{"compound": "elementary step CH3CH(CH3)OH* → CH3CH(CH3)O* + H* on (CH3)3CN-covered Mo(110) with 2.9 preadsorbed (CH3)3CN per nm²", "system": "1.75 nm² cell", "method": "r2SCAN+rVV10//rev-vdW-DF2", "remark": "the same calculation in rev-vdW-DF2 missed its lab check on clean surfaces' barriers; the clean surface's cell may differ in width", "transition-state destabilisation relative to the clean surface, both energies referenced to the gas (positive = less stable) [eV]": 0.48}